DFT results

| compound | case | theory | substitution energy [eV] |
|---|---|---|---|
| beta-lithium orthoarsenate | N replacing O (N_{O}) (site 3 of 3), 1 in 16 | r²SCAN | 5.2 |